Q: What does r2SCAN+rVV10 give for BaAgSe2 [P4/mmm]?
A: The imaginary part of the dielectric constant due to interband transitions at 0.5 eV is 1.3, the imaginary part of the dielectric constant due to interband transitions at 0.75 eV is 2.9, the imaginary part of the dielectric constant due to interband transitions at 1 eV is 4.9, the imaginary part of the dielectric constant due to interband transitions at 1.25 eV is 5.1, the imaginary part of the dielectric constant due to interband transitions at 1.5 eV is 5.3 and the imaginary part of the dielectric constant due to interband transitions at 2 eV is 1.9.

Task: estimate the r2SCAN meta-GGA result for Zr2TiC2 [C2/m].
Answer: titanium electric field gradient (V_zz) -9.91 ×10²¹ V/m², η of the EFG at Ti 0.80, abs(C_Q) for Ti 59.2 MHz and highest nuclear quadrupole resonance frequency of titanium 11.8 MHz

Q: What does r2SCAN+rVV10 give for Rb2AuBr5 [I4mm]?
A: The n(Rb 4p) per atom summed over filled states is 6.0, the rubidium 4p band centre (filled states only, valence band top at zero) is -10.02 eV, the n(Au 5d) per atom summed over filled states is 9.3, the gold 5d band centre (filled states only, valence band top at zero) is -3.90 eV, the n(Br 4p) per atom summed over filled states is 5.4 and the bromine 4p band centre (filled states only, valence band top at zero) is -2.02 eV.

Task: estimate the r2SCAN meta-GGA result for ScMg2Au3 [P-3m1].
Answer: mean atoms-in-molecules (AIM) charge on Sc 1.66 e, mean atoms-in-molecules (AIM) charge on Mg 1.61 e and mean atoms-in-molecules (AIM) charge on Au -1.63 e